Simulation summary

Task: estimate the HSE06 result for Sn substituting for Mg in CaMgCu (P21/c) (1 in 8).
Answer: substitution energy -1.1 eV

Task: estimate the optB86b-vdW result for Al_{Hg} (site 2 of 2) in Zn₄Hg₃CdTe₈ (Pmm2) (1 in 6) (remark: doubtful: it includes the strain energy of another functional's geometry).
Answer: substitution energy -0.1 eV